Simulation summary

Crystal & Space group & System & Functional & Result \\
\hline
MoPd$_{3}$ & Pmm2 & - & EAM (force field) & wavenumber of the lowest-lying optical phonon at the Brillouin zone centre (negative if imaginary) 55.14 cm⁻¹ \\
W$_{3}$SiGe$_{5}$ & C2 & applied [001]–[010] shear of +5.4% & PET-MAD-S 1.6 (machine-learned potential) & strain energy per atom 17.19 meV per atom; shear stress σ$_{s}$ 6.951 GPa \\